DFT results

InSnBSe5 (P-1) was studied in r2SCAN+rVV10, where its calculated smallest direct band-gap energy Eg,dir equals 0.24 eV.
Within r2SCAN+rVV10, MgNb2RuSe6 (P6_3/mcm) is found to have a total magnetic moment per atom of 0.00 Bohr magnetons per atom.
Within DFT (r2SCAN), Nb2MoO6 (P-42_1m) is found to have a density of 5.97 g/cm^3, an energy relative to the most stable decomposition products of 35 meV/atom and an atomization energy per atom of 6.51 eV per atom.
NiIn2O5 (P-1) was studied in r2SCAN+U (remark: the magnetic order is undecided), where its maximum local magnetic moment equals 1.16 μB, its saturation magnetization equals 0.12 T and its energy advantage of parallel spin alignment over the best alternative arrangement equals 1 meV per magnetic atom.
Within DFT (r2SCAN), the (210) facet of RbBH4 (P4_2/nmc) is found to have a surface energy γ of 0.17 J/m2.
LaYMgO4 (P2_1/m) was studied in DFT (r2SCAN), where its formation energy equals -3.50 eV per atom.
Tm2S3 (P6_3/mcm) was studied in DFT (r2SCAN), where its density equals 5.20 g/cm^3 and its energy relative to the most stable decomposition products equals 147 meV/atom. Experiment gives Tm2S3 (new type) a density of 6.06 g/cm³ (phase obtained by shock compression).
Within r2SCAN+U, CaFe12O19 (P63/mmc) is found to have a total magnetic moment per atom of 0.62 Bohr magnetons per atom.
Within DFT (r2SCAN), the (102) facet of CaNi2Si2 (I4/mmm) (non-spin-polarized) is found to have a surface energy γ of 1.42 J/m2.
Within DFT (r2SCAN), PdSnGe (C2/m) is found to have a formation energy of -0.27 eV per atom.
Sc6MnNi (Imm2) was studied in DFT (r2SCAN), where its calculated VBM–CBM gap equals 0.00 eV.
Within DFT (r2SCAN), Ca2Sc2O5 (Pnnm) is found to have a formation energy of -3.56 eV per atom.
Cr6GaGe (Pm-3) was studied in DFT (r2SCAN), where its average volume per atom equals 13.1 Å3/atom.
Cu2NiSiS4 (Fmm2) was studied in DFT (r2SCAN), where its total magnetic moment per atom equals 0.00 Bohr magnetons per atom.
KLaNiN2 (C2/m) was studied in DFT (r2SCAN) (remark: the magnetic order is undecided), where its total magnetic moment per atom equals 0.06 Bohr magnetons per atom.
Within DFT (r2SCAN), AlTi2N3 (P-3m1) is found to have a formation energy of -1.48 eV per atom.
NiFe2O4 (I212121) was studied in r2SCAN+U, where its calculated VBM–CBM gap equals 2.03 eV.
The (21-30) facet of FeCo3Ni3B3 (P6_3mc) was studied in DFT (PBEsol), where its surface energy γ equals 2.90 J/m2.
Within DFT (r2SCAN), the (110) surface of HfFe4Si2 (Pnnm) is found to have a surface energy γ of 2.33 J/m2.
Within QSGW with the vertex, Cd2TeSe (Pmc21) is found to have a vertex-corrected QSGW band gap of 1.84 eV and a vertex-corrected QSGW direct band gap of 1.84 eV.
Within hybrid DFT (HSE06), Sr2InO3I (P4/nmm) is found to have a calculated VBM–CBM gap of 3.47 eV.
Within hybrid DFT (HSE06), Th2TcAuSnTe (R3m) is found to have a calculated VBM–CBM gap of 0.47 eV.
The (20-25) surface of Ti2W3C3 (R-3m) was studied in DFT (r2SCAN), where its surface energy γ equals 2.44 J/m2.
Within DFT (r2SCAN), Mo6Co5Si7 (Cmcm) is found to have a modulus of rigidity of 151.3 GPa and an E-modulus of 383 GPa.